First-principles data

N-decorated V_O near the interface between amorphous Al2O3 and monolayer WSe2, 1.7 Å deep in a-Al2O3, measured from interface 1 by HISS (remark: one site in one model; a lower structure may be missing; not checked against measurements) => N binding energy vs. the free atom, positive when bound, EF at the 1L-WSe2 VBM 4.14 eV
[Ce(C6H4O2)2(OH)(H2O)]²⁻(aq), roughly trigonal prismatic, doublet, ligand bound by 4 phenolic O; ligand, in any protonation state: catecholate by ωB97M-V/SMD//B3LYP-D4 with no outer waters => E(HOMO) -6.878 eV, E_LUMO (possibly a diffuse state) 0.678 eV, Gibbs energy of solvation in a continuum solvent -717.5 kJ mol⁻¹, dipole moment μ about the centre of mass 4.55 D
wurtzite AlN [P63mc], Y on Al's site, charge +1, spin 1/2, about Cs symmetry, nucleus: Al with 4 N at 1.85 to 1.91 Å, 1.91 Å from the atom with the most spin, mean of 2 alike by PBEsol on HSE06 geometries (remark: the isotropic part lacks core polarization) => isotropic hyperfine parameter a for ²⁷Al -15.6 MHz, ²⁷Al anisotropic hyperfine constant b (A∥ = a + 2b) 0.42 MHz
pre-reaction complex of the gas-phase protolysis Al(CH3)2(NH2) + NH3 → Al(CH3)(NH2)2 + CH4, 2S+1 = 1 by ωB97X-D3(BJ) => relative entropy at 298 K and 1 bar (vs. separated reactants) -130.9 J/(mol K), Hirshfeld fragment charge (first reactant) -0.30 e
baddeleyite (zirconium dioxide), Sr–C complex (Sr_{Zr}–C_{O}), defect charge -2, O site with CN = 4, host d(O–Zr) = 2.15–2.27 Å by r²SCAN (remark: such values missed their lab check) => defect-induced change in the 1s binding energy of one oxygen atom 2.4 Å from the center of the defect (initial-state model, relative to the perfect crystal) -0.79 eV, defect-induced change in the 1s binding energy of one oxygen atom 2.5 Å from the center of the defect (initial-state model, relative to the perfect crystal) -0.56 eV, defect-induced change in the 1s binding energy of one oxygen atom 2.7 Å from the center of the defect (initial-state model, relative to the perfect crystal) 1.04 eV, defect-induced change in the 1s binding energy of one oxygen atom 3.0 Å from the center of the defect (initial-state model, relative to the perfect crystal) -0.82 eV, initial-state ΔEB(O 1s), defective minus perfect crystal, for a single atom 3.1 Å from the defect centre (lower signed value of 2 site types there) -0.78 eV, initial-state chemical shift of the oxygen 1s binding energy, referenced to the perfect lattice, for the atom with the higher value of 2 distinct kinds lying 3.1 Å from the centre of the defect -0.41 eV
monoclinic hafnia [P21/c], Li–Lu complex (Li_{i}–Lu_{Hf}), charge +1, spin 1/2, about C1 symmetry, nucleus: Hf with 7 O at 2.04 to 2.22 Å, 2.14 Å from the atom with the most spin by PBEsol on HSE06 geometries => Voronoi atomic spin population ρ -0.009 electrons
HfO2 + 12.5 at.% Gd (cation basis), orthorhombic Pbca, antipolar, with 3.12% of O sites empty to balance the dopant charge, in-plane lattice fixed to the polar phase's (001) plane at +2% biaxial strain, most stable orientation of this phase, one Hf28Gd4O62 special quasirandom structure by r²SCAN+rVV10 => Gd effective coordination number 6.7, average bond distance of Gd to its bonded neighbors 2.327 angstrom, Hf effective coordination number 6.6, average bond distance of Hf to its bonded neighbors 2.137 angstrom, O effective coordination number 3.3, average bond distance of O to its bonded neighbors 2.148 angstrom
a single Pb adatom on W(100) by transition-state theory on RPBE with r²SCAN+rVV10's prefactor (remark: the same calculation in r2SCAN+rVV10 missed its lab check on barriers; the prefactor is assumed, and may be tenfold off) => exchange frequency per pathway with a surface atom at 25 °C 1.5e-13 s⁻¹, exchange frequency per pathway with a surface atom at 100 °C 1.9e-08 s⁻¹, exchange frequency per pathway with a surface atom at 250 °C 0.012 s⁻¹, exchange frequency per pathway with a surface atom at 400 °C 20 s⁻¹
amorphous In-Ga-O with In:Ga = 1:2, O atom (bonded to 2 In and 1 Ga at 1.89 to 2.10 Å), non-defective cell, melt-quench realization 5 by LAK on r²SCAN geometries (remark: such values missed their lab check; a learned potential made the glass) => ¹⁷O quadrupolar coupling constant C_Q 4.61 MHz
amorphous In-Ga-Zn oxide (In:Ga:Zn = 4:2:3), O atom (bonded to 1 In and 3 Zn; 3.74 Å from the defect) at an O vacancy (charge 0; the missing O was bonded to 1 In, 1 Ga and 1 Zn; nearest metals Ga at 1.7 Å, Zn at 1.9 Å, In at 2.4 Å, Zn at 3.0 Å and Zn at 3.5 Å) by r²SCAN (remark: not checked against measurements; a learned potential made the glass; with the core hole its sign may differ) => O 1s binding energy shift in the initial-state approximation, relative to the O mean in the pristine film 0.03 eV, change in the atom's initial-state O 1s binding energy on introducing the defect 0.07 eV
silanol-terminated alpha-quartz SiO2(0001) (9.7 OH nm⁻², all geminal), ordered monolayer of the aminosilane C11H19NSi (O-H* + R-SiMe2(NMe2) → O-SiMe2R* + HNMe2, R = benzyl), 1.95 molecules/nm², 2 per cell by rev-vdW-DF2 (remark: this kind of calculation missed its lab check) => monolayer height, measured from the uncoated surface's highest atom to the molecules' highest atom with H omitted 5.8 angstrom
amorphous In-Zn oxide (In:Zn = 1:5), Zn atom (with a share of the trapped electrons; neighbours O at 1.93, 2.00 and 2.05 Å; nearest metal Zn at 2.43 Å; 4.16 Å from the defect) at interstitial H (charge -1; as a hydroxyl; nearest metals Zn at 2.4 Å, Zn at 2.4 Å, Zn at 2.5 Å, Zn at 2.6 Å and Zn at 2.6 Å) by LAK ΔSCF on r²SCAN geometries (remark: not checked against measurements; a learned potential made the glass; it may ionize in a larger cell; metals trap two of the electrons, and in HSE06 such forms are almost never as stable as charge +1; includes a lasting rearrangement of the glass; without the cell's charged background, about 0.2 eV higher per unit of positive charge) => EB(Zn 2p) − ⟨EB(Zn 2p, defect-free film)⟩ -0.28 eV
HfSiO4 [I41/amd], Ti on Hf's site next to a vacancy of Si, charge -3, spin 1/2, about Cs symmetry, nucleus: Hf with 8 O at 2.05 to 2.27 Å, 2.05 Å from the atom with the most spin by PBEsol on HSE06 geometries (remark: the isotropic part lacks core polarization) => ¹⁷⁷Hf Fermi contact hyperfine interaction -7.11 MHz, ¹⁷⁷Hf dipolar HFC A_dip (A∥ = A_iso + 2A_dip) 2.72 MHz
alpha-aluminum oxide, Zr–Y complex (Zr_{Al}–Y_{Al}), energetically preferred configuration in each charge state by DD-r²SCAN (remark: not checked against measurements) => defect relaxation volume for q = 0 25.7 Å3
isolated Ta adatom at the B-type step (triangular microfacet) on Ir(111) by r²SCAN+rVV10 (remark: this method missed its lab check on barriers) => Ehrlich–Schwöbel barrier via hopping (saddle-point energy at the step minus that on the terrace) 0.605 eV, ΔEES for the exchange mechanism, ETS(descent) − ETS(terrace) -0.027 eV
adsorbate-free Mo(110), gain peak (mostly the C-C stretch of CH bonded to two C and Ru) in the infrared difference spectrum (after less before, reacting groups only, field normal to the surface, 20 cm-1 line width) of the step RuCp2 → Ru(C5H5)* + C5H5*, computational cell 1.1 nm² in area by r²SCAN+rVV10 (remark: such values missed their lab check in r2SCAN+rVV10; the product may have lower forms) => harmonic wavenumber 1131 cm^-1
Ru(EtCp)2 adsorbed on Ru(10-15) precovered with 5.9 O per nm², 1.69 nm² cell by rev-vdW-DF2 (remark: this method missed its lab check on clean surfaces; the layer rearranges into a higher form than its reference, and a lower one may exist; an adsorbate's ring lies on the surface, and has nearly left its metal; an adsorbed state may be short-lived; the search may have missed a lower arrangement of the layer) => E_ads (negative if bound) -2.08 eV, change in adsorption energy relative to the clean surface (positive = weaker binding) 0.99 eV
gaseous RuF, name: ruthenium monofluoride by G0W0@ωB97X-D3(BJ)//ωB97X-D3(BJ) (remark: not checked against measurements) => ionisation energy of occupied level 1, counted from the highest, degenerate levels grouped 7.9 eV, ionisation energy of occupied level 2, counted from the highest, degenerate levels grouped 8.8 eV, ionisation energy of occupied level 3, counted from the highest, degenerate levels grouped 9.3 eV, ionisation energy of occupied level 4, counted from the highest, degenerate levels grouped 10.0 eV, ionisation energy of occupied level 5, counted from the highest, degenerate levels grouped 12.3 eV, ionisation energy of occupied level 6, counted from the highest, degenerate levels grouped 12.9 eV
wurtzite zinc oxide, S–Na complex (S_{O}–Na_{Zn}), charge +1, C1 symmetry, local vibrational mode: the highest of 3 found about its light atoms, mainly a stretch of O-S by PBEsol at r²SCAN's lattice (remark: its lab check passed, but had no case like this) => harmonic wavenumber 632 cm^-1
Si2N2O [Cmc21], Co on Si's site, charge -1, spin 2, about C1 symmetry, nucleus: Co with 1 O at 1.79 Å and 3 N at 1.88 Å, part of the defect and with the most spin by HSE06 => Voronoi atomic spin population ρ 3.077 electrons, integrated s spin density inside the atomic PAW sphere 0.001 electrons, net p-electron spin within the atom's projector augmented-wave sphere 0.092 electrons, atomic d spin population ρd (PAW sphere) 2.937 electrons
amorphous In-Zn-O with In:Zn = 1:3, Zn atom (bonded to 4 O; 3.88 Å from the defect) at interstitial H (charge +1; as a hydroxyl; nearest metals Zn at 2.4 Å, Zn at 2.4 Å, Zn at 2.5 Å, Zn at 2.5 Å and In at 3.0 Å) by LAK on r²SCAN geometries (remark: such values missed their lab check; a learned potential made the glass; includes a lasting rearrangement of the glass) => QCC C_Q for Zn-67 -19.6 MHz
reaction Rh(C2H4)2(acac)* → Rh(C2H4)2* + acac* on Rh(111) precovered with 10.2 Si per nm², 1.57 nm² cell, acac: acetylacetonate by harmonic transition-state theory on RPBE//rev-vdW-DF2 (remark: the saddle has no imaginary mode on a rigid slab; the surface itself rearranges; may be too fast, as any rise to the separated fragments isn't counted) => log10 of the reactive sticking coefficient at 300 °C 0.0
pristine IrO2(110) surface, etch step *OH + *OH → *O + H2O(g) (H2O forming from OH and a neighbouring OH; once the site has reacted with 2 HBr), periodic surface cell, 1.20 nm² in area by rev-vdW-DF2//r²SCAN+rVV10 (remark: not checked against measurements; a better way to the gas may need less; a structure isn't fully relaxed; its electronic state is in doubt) => ΔE_des of the gaseous product 1.87 eV
amorphous In-Ga-Zn oxide (In:Ga:Zn = 2:1:2), O atom (neighbours Zn at 1.92 Å (which has 4 O), Zn at 1.95 Å (4 O), Zn at 1.96 Å (4 O), In at 2.13 Å (5 O)), defect-free, quenched sample 5, 1 eV broadening, energy scale calibrated to ZnO's measured peak by r²SCAN with a full core hole (remark: such values missed their lab check; a learned potential made the glass) => oxygen K-edge XAS onset (0.25 Mb cross-section threshold) 532.27 eV, O K-edge XAS centroid (528–548 eV) 539.01 eV, position of the 1st of 4 absorption peaks at the O K edge 534.1 eV, energy of the 2nd of 4 maxima in the oxygen K-edge X-ray absorption spectrum 537.1 eV, energy position of peak 3 of 4 in the O K-edge absorption spectrum 539.2 eV, position of the 4th of 4 absorption peaks at the O K edge 544.1 eV
Cu monomer on Ta(110) with a quarter of the first-layer atoms replaced by Cr by transition-state theory on RPBE with PBEsol's prefactor (remark: not checked against measurements; the added element's arrangement is assumed) => hopping rate per path in the easiest direction at 25 °C 7600 s⁻¹, hopping rate per path in the easiest direction at 100 °C 370000 s⁻¹, hopping rate per path in the easiest direction at 250 °C 3.2e+07 s⁻¹, hopping rate per path in the easiest direction at 400 °C 3.7e+08 s⁻¹
amorphous Ga-Zn-O with Ga:Zn = 1:5, O atom (bonded to 1 Ga and 2 Zn; 2.96 Å from the defect) at interstitial H (charge -1; as H on metal; nearest metals Zn at 1.7 Å, Zn at 2.0 Å, Zn at 2.4 Å, Zn at 2.5 Å and Zn at 2.9 Å) by r²SCAN (remark: such values missed their lab check; a learned potential made the glass; usually not the lowest form at this charge) => ¹⁷O quadrupolar coupling constant C_Q 5.17 MHz, EFG asymmetry parameter η 0.57
bare 4H-SiC(11-20), surface C atom (bonded to 3 Si, and to In of the adsorbate; level with the adsorbate-free surface's top heavy atom) beside reacted InMe3 (split into CH3In (on C and Si), CH3 (on Si) and CH3 (on C)), 0.93 nm⁻² coverage by r²SCAN ΔSCF on r²SCAN+rVV10 geometries (remark: its lab check passed, but had no case like this; other products may be lower) => BE(C 1s) relative to E_vac of the surface prior to adsorption (single-line experimental calibration) 288.02 eV, binding energy offset of the carbon 1s photoemission peak from the substrate's own peak 0.21 eV, ΔBE_initial(C 1s) vs. substrate peak 0.42 eV, core-hole screening contribution to the C 1s BE shift relative to the substrate signal -0.21 eV
amorphous Ga-Zn-O with Ga:Zn = 1:2, O atom (bonded to 4 Zn; 2.67 Å from the defect) at an O vacancy (charge +2; the missing O was bonded to 1 Ga and 3 Zn; nearest metals Zn at 2.1 Å, Zn at 2.3 Å, Zn at 2.5 Å, Ga at 3.1 Å and Zn at 3.3 Å) by HSE06 on r²SCAN geometries (remark: such values missed their lab check; a learned potential made the glass; includes a lasting rearrangement of the glass) => ¹⁷O quadrupolar coupling constant C_Q 3.83 MHz
Sn substituting for Al at the Σ3 (112)[1-10] symmetric tilt grain boundary in CsCl-type IrAl, most stable site, one solute atom per 0.88 nm² by r²SCAN => distance between the tin solute and its closest iridium neighbor 2.65 angstrom, distance between the tin solute and its closest aluminum neighbor 3.08 angstrom, net Bader charge of the Sn solute 1.00 e, Voronoi atomic volume of segregated Sn 15.2 Å3
Si dangling bond backed by two Si and one O, with the dangling-bond Si swapped for Sb, near the HfO2 interface on Si(001), in the silicon layer, 0.6 Å away from interface 2 with HfO2, bottom (001) face by TASK (remark: one site in one model; shallow levels aren't counted) => most stable defect charge state with the Fermi energy at the top of the silicon valence band 0.00 e, stable charge q with the Fermi energy at the bottom of the Si conduction band -2 e
transfer of one chlorine atom from NiCl2* to the surface, leaving NiCl*, on Al/Ni-terminated NiAl(110) with Ni preadsorbed at an areal density of 22.4 nm⁻², slab area 0.94 × 10⁻¹⁴ cm² per cell by harmonic transition-state theory on optB88-vdW//rev-vdW-DF2 (remark: the same calculation in rev-vdW-DF2 missed its lab check on clean surfaces' barriers; the saddle has no imaginary mode on a rigid slab; the surface itself rearranges; the program warned about an electronic state; the layer rearranges into a higher form than its reference, and a lower one may exist; the saddle is mainly another motion than the bond's breaking) => log10 of the reactive sticking coefficient at 300 °C 0.0
LaAlO3 in the amorphous state, reaction La-O + H2 → La-H + H-O of one molecule with one La-O bond, for the bond with the lowest-energy transition state found by r²SCAN+rVV10 (remark: barely checked against measurements; a learned potential made the glass; probably about 0.2 eV too low, to judge by coupled cluster on molecules; the search is unsure in glasses with a metal; the attacked bond doesn't fully break) => Ea (from the molecule's lowest state next to the bond) 0.30 eV